| Formula | Space group | System | Functional | Remark | Dislocation binding energy with the Fermi level at the middle of the band gap, positive if attractive, defect charge 0 in the bulk and -1 at the dislocation core [eV] |
|---|---|---|---|---|---|
| cubic B1 P1 | F-43m, #216 | substitutional N on the P site at the P-core 30° Shockley partial, Burgers vector 1/6⟨112⟩, line along ⟨110⟩, glide plane (111), core structure: glide set, with its core atoms paired along the line, one defect per 12.8 Å of line | dielectric-dependent r2SCAN hybrid on r2SCAN geometries | the same calculation in r2SCAN missed its lab check in Si; includes the potential of a charged line, which depends on the cell | 1.09 |